Calculated properties

Within transition-state theory on optB88-vdW//r²SCAN+rVV10, the reaction MoCl5 → MoCl4* + Cl* at a full inhibitor layer of acetylacetone (enol) (bound by Hacac + OH* → C5H7O2* + H2O; 3.3 per nm²), less one molecule per cell, on amorphous HfO2 with 6.7 OH per nm² (1.19 nm² cell, gas at 10 Pa) (remark: not checked against measurements; from a constrained structure, not a true saddle; one patch of a glass that a learned potential made; other bonds change too; the inhibitors move aside, over an unknown barrier; the top may be a constrained point on the way into the layer; with estimated vibrations) is found to have a log10 of the reverse rate constant in s⁻¹ at 400 °C of 4.6. The reaction O-[C3H9Si]* + Hf(NMe2)4 → O-Hf(NMe2)3* + [C3H9Si]NMe2 (Hf(NMe2)4 = tetrakis(dimethylamido)hafnium) at a full inhibitor layer of (dimethylamino)trimethylsilane (bound by SiMe3(NMe2) → SiC3H9* + C2H6N*; 1.1 per nm²) on (2×2) oxygen-covered Ru(0001) surface (¼ ML in threefold hcp sites) (1.76 nm² supercell, gas pressure 10 Pa) was studied in transition-state theory on r²SCAN+rVV10 (remark: not checked against measurements; a higher saddle may lie on the way; an unconfirmed saddle; the separated products may be too high; with estimated vibrations), where its log10 of the net rate per site in s⁻¹ at 150 °C, ignoring competing reactions equals 1.2, its log10 of the net rate per site in s⁻¹ at 250 °C, ignoring competing reactions equals -0.1 and its log10 of the net rate per site in s⁻¹ at 350 °C, ignoring competing reactions equals -0.9. Within transition-state theory on optB88-vdW//r²SCAN+rVV10, the reaction HfCp(NMe2)3 → C11H22HfN3* + H* (by C-H scission; HfCp(NMe2)3 = (cyclopentadienyl)tris(dimethylamido)hafnium) at a full inhibitor layer of butyltrihydroxysilane (bound by Si(nBu)(OH)3 → SiC4H11O3* + ½ H2; 5.4 per nm²), less one molecule per cell, on bare Cu(111) surface (1.48 nm² supercell, gas pressure 10 Pa) (remark: not checked against measurements; a surface atom is drawn up, over an unknown barrier; from a constrained structure, not a true saddle; the inhibitors move aside, over an unknown barrier; the reference layer relaxed to a lower form; with estimated vibrations) is found to have a common logarithm of the forward reaction rate coefficient (per second, from the adsorbed state) at 250 °C of -18.3. The reaction Mo(CO)6 → Mo(CO)5* + CO* at a full inhibitor layer of thiophene (bound by thiophene → C4H3S* + ½ H2; 3.9 per nm²), less one molecule per cell, on TiN(100) (clean surface) (1.78 nm² supercell, gas pressure 10 Pa) was studied in transition-state theory on r²SCAN+rVV10 (remark: not checked against measurements; other bonds change too; the inhibitors move aside, over an unknown barrier; with estimated vibrations), where its log10 of the reverse rate constant in s⁻¹ at 250 °C equals 5.4. The reaction O-H* + Ru(acac)2(CO)2 → O-Ru(acac)(CO)2* + Hacac (Ru(acac)2(CO)2 = bis(acetylacetonato)dicarbonylruthenium) at a full inhibitor layer of acetic acid (bound by AcOH + OH* → C2H3O2* + H2O; 0.7 per nm²) on methyl-terminated amorphous SiO2 with residual OH (2.8 Si-CH3 and 1.4 OH per nm²), a model of SiOCH (1.45 nm² supercell, gas pressure 10 Pa) was studied in transition-state theory on optB88-vdW//r²SCAN+rVV10 (remark: not checked against measurements; crowded by its periodic images; from a constrained structure, not a true saddle; one patch of a glass that a learned potential made; the slab may have a lower form; the top may be a constrained point on the way into the layer; with estimated vibrations), where its Arrhenius activation energy of the reaction from the adsorbed state at 250 °C equals 2.00 eV and its common logarithm of the forward reaction rate coefficient (per second, from the adsorbed state) at 250 °C equals -7.6. The reaction WOCl4 → WOCl3* + Cl* at a full inhibitor layer of butanethiol (bound by BuSH → C4H9S* + ½ H2; 6.1 per nm²) on bare W(110) (1.48 nm² cell) was studied in rev-vdW-DF2//r²SCAN+rVV10 (remark: not checked against measurements; the inhibitors move aside, over an unknown barrier; the top may be a constrained point on the way into the layer; the top of the way in, as none of the reaction's own was located), where its apparent activation energy relative to the separated reactants equals 2.67 eV. The reaction Ru(tmm)(CO)3 → Ru(tmm)(CO)2* + CO (Ru(tmm)(CO)3 = tricarbonyl(trimethylenemethane)ruthenium) at a full inhibitor layer of (dimethylamino)trimethylsilane (bound by SiMe3(NMe2) + H* → SiC3H9* + C2H7N; 2.8 per nm²), less one molecule per cell, on wurtzite CoO(0001) with 5.7 bridging OH per nm² (a model of cobalt's native oxide) (1.40 nm² cell, gas at 10 Pa) was studied in transition-state theory on HSE06-D3(BJ)//r²SCAN+rVV10 (remark: not checked against measurements; with estimated vibrations), where its common logarithm of the forward reaction rate coefficient (per second, from the adsorbed state) at 250 °C equals -5.2.